Simulation summary

| Formula | Case | Method | Remark | Result |
|---|---|---|---|---|
| bare, unpassivated (110) RuAl | surface Ru atom (bonded to 6 Al and 4 Ru, and to Mo of the adsorbate; level with the adsorbate-free surface's top heavy atom) beside reacted MoOCl4 (split into Cl3MoO (on Al and Ru) and Cl (on Al and Ru)), coverage 1.00 per nm² | r²SCAN on r²SCAN+rVV10 geometries | other products may be lower | ground-state QTAIM charge of Ru -1.54 e; QTAIM charge of Ru in the presence of the core hole, including the hole's charge -1.52 e |
| clean Ru(0001) | surface Ru atom (bonded to 9 Ru, and to O of the adsorbate; level with the adsorbate-free surface's top heavy atom; one of 2 alike) beside intact adsorbed hexafluoroacetylacetone (enol), coverage 0.99 per nm² | r²SCAN on r²SCAN+rVV10 geometries | - | ground-state QTAIM charge of Ru 0.12 e; QTAIM charge of Ru in the presence of the core hole, including the hole's charge -0.16 e; range of initial-state Ru 3d5/2 core-level shifts among like atoms (max − min) 0.15 eV |